{"formula": "bare Co(0001) substrate", "case": "ordered monolayer of the phosphonic acid C12H24F3O3P (R-PO(OH)2 → RPO3H* + ½ H2, R = 12,12,12-trifluorododecyl), grafting density 3.17 molecules/nm², 1 per simulation cell", "xc": "r²SCAN+rVV10 on rev-vdW-DF2 geometries", "remark": "not checked against measurements; uncertain by about 0.2 μB", "ΔM_spin of the FM slab upon adsorption [μB per molecule]": 0.4}